Computed values

formula; symmetry; system; method; calculated band gap E_g [eV]
AlGaInSb3; Imm2, #44; -; HSE06@PBE; 0.88
GeSi2O6; C222; -1.5% biaxial strain in the (001) plane; HSE06@PBE; 6.56
InAl3As4; P-43m; +2.25% uniaxial strain along [001], other dimensions held; B3LYP; 2.20
monoclinic BaBiO3; C2/m, #12; -; TPSS; 0.15